DFT results

| Crystal | Symmetry | System | Method | Remark | Isotropic hf interaction constant a of ⁶⁹Ga [MHz] | Dipolar hyperfine coupling T(⁶⁹Ga) (A∥ = A<sub>iso</sub> + 2T) [MHz] |
|---|---|---|---|---|---|---|
| β-Ga<sub>2</sub>O<sub>3</sub> | C2/m, monoclinic | Sr incorporated on the Ga sublattice (SrGa), charge 0, spin 1/2, on the Ga site with 6 O at a mean 2.00 Å, about C1 symmetry, nucleus: Ga with 4 O at 1.81 to 1.90 Å, 1.9 Å from the atom with the most spin | r2SCAN on HSE06 geometries | a lower, rearranged state exists; the isotropic part lacks core polarization; in a test radical the isotropic part was over 25% off the all-electron value | -63.5 | 1.16 |
| wurtzite GaN | P6<sub>3</sub>mc, hexagonal | Si–Fe complex (SiGa–FeGa), charge +1, spin 5/2, about C1 symmetry, nucleus: Ga with 4 N at 1.93 to 2.01 Å, 3.15 Å from the atom with the most spin | DD-PBE0 on HSE06 geometries | the isotropic part lacks core polarization | 8.07 | 1.04 |